Crystal; Symmetry; System; Method; Result
ZnGeO3; Pnma; -; r2SCAN meta-GGA; "orientation-averaged linear CTE (1000 K) 10.4 10⁻⁶/K; orientation-averaged linear CTE (1300 K) 10.5 10⁻⁶/K"
BaBiO(BO3); C2/m; -; r2SCAN meta-GGA; "square root of the a-axis mean-square displacement of B at 298 K 0.108 angstrom; rms displacement u_rms of B along [010] at T = 298 K 0.084 angstrom; √⟨u_c²⟩ of B at 298 K 0.096 angstrom; square root of the a-axis mean-square displacement of O at 298 K 0.132 angstrom; rms displacement u_rms of O along [010] at T = 298 K 0.100 angstrom; √⟨u_c²⟩ of O at 298 K 0.115 angstrom"
K3NaP2O6F2; P-3m1; hole transport; r²SCAN + SOC; "peak relaxation-time-normalized power factor at 300 K 9.2 ×10¹⁰ W/(m K² s); peak relaxation-time-normalized power factor at 600 K 18 ×10¹⁰ W/(m K² s); peak relaxation-time-normalized power factor at 900 K 19 ×10¹⁰ W/(m K² s)"
Zn3WN4; Pmn21; -; r2SCAN meta-GGA; "average phonon frequency of the Zn atoms 174 cm-1; average phonon frequency of the W atoms 198 cm-1; average phonon frequency of the N atoms 554 cm-1"